Calculations on interstitial H near the interface of nitrided SiO2 on Si(110) (5.1 Å into the amorphous SiO2 from interface 2, bonded to 1 O at charge +1, bonded to 1 Si at charge -1) with HISS (remark: one site in one model; its depth differs with its charge; the same calculation in HSE06 missed its lab check) yield a (+1/-1) charge transition level above the Si VBM of 1.01 eV.